compound; case; method; remark; ⁶⁷Zn quadrupolar coupling constant C_Q [MHz]
InGaZnO4 quenched into the amorphous state at 3 K ps⁻¹; "Zn atom (bonded to 4 O; 2.42 Å from the defect) (the lower in coupling of 2 such) at interstitial H (charge +1; as a hydroxyl; nearest metals In at 2.3 Å, Zn at 2.4 Å, Zn at 2.4 Å, Ga at 2.7 Å and In at 2.8 Å)"; HSE06 on r2SCAN geometries; "such values missed their lab check; a learned potential made the glass; includes a lasting rearrangement of the glass; the sign means little, as η is near 1"; -23.4